Simulation summary

crystal, symmetry, method, remark, E_f [eV/atom]
monoclinic Nb2Re2S7Te, Pm, DFT-LDA, -, -1.11
spinel cadmium chromium selenide, -, GGA-PBEsol, -, -0.50
tetragonal Rh3Ni5, I-4m2, MACE-MPA-0 (machine-learned potential), -, 0.03
Ga3AlAsSb3, R3m, DFT-LDA, doubtful: it includes the strain energy of another functional's geometry, -0.17
orthorhombic MoAg2, Cmcm, PET-OMat-S (machine-learned potential), -, 0.54
tetragonal HfRhIn5, P4/mmm, HSE, -, -0.32
orthorhombic lithium superoxide, Pnnm, HSE, -, -0.75
hexagonal VPtGa, P6_3/mmc, rMS-RPBEl, not the ground state; doubtful, -0.54
trigonal Ru4Cu5Al3, P3m1, SOGGA, doubtful: it includes the strain energy of another functional's geometry, -0.09
cubic Ba2IrS6, Fm-3m, r²SCAN, -, -0.94
tetragonal Zn2N, P4_2/mnm, BLYP, -, 0.21
CrAu2, Pnma, TM, not the ground state; doubtful: it includes the strain energy of another functional's geometry, 0.17
cubic CaGeBr6, Fm-3m, GGA-PBEsol, -, -0.99
trigonal LaTiSbO6, P312, SevenNet-l3i5 (machine-learned potential), -, -2.62
trigonal Ru5Ni2Ge4, P3m1, r²SCAN, -, -0.07
Rb2CuCl3, I4/mmm, DFT-LDA, doubtful: it includes the strain energy of another functional's geometry, -1.36
BaLiSeF, P4/nmm, GGA-PBEsol, -, -2.50
Ti4PtGa, I422, MS-B86bl, doubtful: it includes the strain energy of another functional's geometry, -0.50
YbCoIn2, Cmcm, GGA-PBEsol, -, -0.26
HgSbAs, P3m1, rev-vdW-DF2, -, 0.05
monoclinic YAlTa2O8, P2, GGA-PBEsol, -, -3.13
tetragonal La2Pd2Tl, P4/mbm, MACE-MPA-0 (machine-learned potential), -, -0.79
monoclinic Pb2Sn2MgCdS6, C2, HSE, doubtful: it includes the strain energy of another functional's geometry, -0.62
tetragonal Mg4NiSTe4, I-4, PET-OMat-S (machine-learned potential), -, -0.72